{"compound": "Sc2HfRu3", "space_group": "P4/mmm", "system": "(101) surface, 12.1 Å film", "method": "WC", "calculated band gap [eV]": 0.0}